Computed values

Crystal; Symmetry; Method; Result
C4H5O2N3; P21; HSE; calculated Eg 4.7 eV
ZnIr₅Y₆; Immm; r²SCAN; "unscreened free-electron (Drude) plasma energy 3.99 eV; smallest eigenvalue of the unscreened plasma frequency tensor 3.89 eV; energy of the lowest plasmon mode 11.07 eV; plasmonic quality factor −ε1/ε2 at 633 nm 0.67; solar energy absorption of an opaque layer 38 %; daylight transmission at 10 nm thickness 46 %"
AgRh₅Ca₂Si₂; P4/mbm; r²SCAN; electronic density of states at the Fermi level N(EF) 0.47 per eV per atom
SnAl₄S₇; Pc; r2SCAN shifted to the HSE06 gap; "photon energy hν at the 1 per micron onset of direct absorption 3.95 eV; calculated absorption onset energy minus bandgap 0.27 eV; photon energy hν at the 10 per micron onset of direct absorption 4.03 eV; direct-transition absorption coefficient α(589 nm) 0.00 per μm; maximum theoretical PV efficiency for a 0.5-micrometer-thick absorber (direct absorption only) 0.1 %"
Sc4TiCo5; P4/mmm; r²SCAN; ΔHf -0.3 eV/atom
AlCoV₆; Pm3̄; r²SCAN; "3d-projected electron count per V site in the occupied bands 4.0; V 3d-band center vs. EF (occupied states) -1.75 eV; 3d-projected electron count per Co site in the occupied bands 7.8; Co 3d-band center vs. EF (occupied states) -2.29 eV; 3p-projected electron count per Al site in the occupied bands 2.6; Al 3p-band center vs. EF (occupied states) -3.02 eV"
Zn₃Sr₄F₁₄; P6̄2m; r2SCAN shifted to the HSE06 gap; "photon energy hν at the 1 per micron onset of direct absorption 8.09 eV; calculated absorption onset energy minus bandgap 0.68 eV; photon energy hν at the 10 per micron onset of direct absorption 8.74 eV; direct-transition absorption coefficient α(589 nm) 0.00 per μm; maximum theoretical PV efficiency for a 0.5-micrometer-thick absorber (direct absorption only) 0.0 %"
Li3Fe(CO3)(PO4); P21/m; r2SCAN+U; "distance to the convex hull 51 meV atom⁻¹; mass density 2.90 g/cc"